DFT results

aluminum nitride (AlN), Ge(Al)-Zn(Al), charge +1, spin 1/2, about C1 symmetry, nucleus: Al with 4 N at 1.86 to 1.90 Å, 1.9 Å from the atom with the most spin
functional: HSE
remark: the isotropic part lacks core polarization
smallest-magnitude principal value of the ²⁷Al hyperfine tensor: -22.6 MHz
intermediate-magnitude principal value of the ²⁷Al hyperfine tensor: -25.8 MHz
aluminum-27 A-tensor principal value with the largest magnitude: -26.5 MHz

sapphire (Al$_2$O$_3$), Bi atom occupying an Al lattice site, charge +1, spin 1/2, about C3 symmetry, nucleus: Al with 6 O at 1.82 to 2.00 Å, 3.43 Å from the atom with the most spin, mean of 3 alike
functional: HSE
remark: the isotropic part lacks core polarization
smallest-magnitude principal value of the ²⁷Al hyperfine tensor: -3.17 MHz
intermediate-magnitude principal value of the ²⁷Al hyperfine tensor: -4.40 MHz
aluminum-27 A-tensor principal value with the largest magnitude: -4.74 MHz